Calculated properties

formula; space group; theory; remark; bulk elastic modulus [GPa]; lab value
Al2GaInO6; Cm; MACE-MPA-0 (machine-learned potential); -; 152; -
GaInN2; P-4m2; r²SCAN; -; 165; -
NiRu3; Pm-3m; PBEsol; -; 314; -
Al2GaInN4; Pm; PET-MAD-S 1.6 (machine-learned potential); -; 185; -
LaBiAl2O6; R3; MACE-MPA-0 (machine-learned potential); -; 154; -
Li4SSe; R-3m; PBE; -; 38; -
HfRu4Si4Sr; C2/m; PBEsol; -; 165; -
PtCuAl3; P3m1; PET-OMAD-S (machine-learned potential); -; 120; -
Br2Cl2MnNi; C2/m; rVV10; -; 26; -
CdCl4Hg; C2/m; PET-OMat-S+D3(BJ) (machine-learned potential); -; 21; -
Ge2Si4Ta3; C2; MACE-MPA-0 (machine-learned potential); -; 223; -
AlInPSb; Cm; PET-MAD-S 1.6 (machine-learned potential); -; 57; -
W2Mo3S3Se7; Cm; PET-OMAD-S+D3(BJ) (machine-learned potential); -; 75; -
L12 AlCo3; -; PET-OMat-S (machine-learned potential); -; 171; -
Al3GaIn2N6; P1; PBE; -; 165; -
IrCoSi2; P21; PBEsol; -; 260; -
TiPN3; Amm2; PBE; -; 175; -
Co4Ru; C2/m; PET-OMat-S (machine-learned potential); -; 161; -
AlInS3; R3c; PET-MAD-S 1.6 (machine-learned potential); -; 88; -
cubic perovskite CsHgF3; Pm-3m; PBE; -; 49; -
Ga2Li2SSe3; Cm; PET-OMAD-S (machine-learned potential); -; 37; -
B2 YIn; Pm-3m; SevenNet-l3i5 (machine-learned potential); -; 58; -
chalcopyrite GaInSb2; -; PBE+D3(BJ); -; 46; -
Hg2S5Zn3; R3m; PET-OMat-S (machine-learned potential); -; 59; -
LaMgTl; P-62m; PET-OMat-S (machine-learned potential); -; 45; -
H4HfZr; C2/m; PET-MAD-S 1.6 (machine-learned potential); doubtful: it relaxed to a cell whose proportions differ from the given one's by over 8%; 105; -
YGa2AlN4; Pm; PET-MAD-S 1.6+D3(BJ) (machine-learned potential); -; 161; -
Br3Sb; C2/m; PBE+D3(BJ); -; 12; -
GaIn2N3; Cm; PBE; -; 135; -
Co6PdPtSi8; R3; SevenNet-0 (machine-learned potential); -; 197; -
Ge3O4Zn; Cmmm; MACE-MPA-0 (machine-learned potential); -; 159; -
face-centered cubic Rh; -; PBEsol+D3(BJ)-ATM; -; 316; bulk modulus 271 GPa (fcc)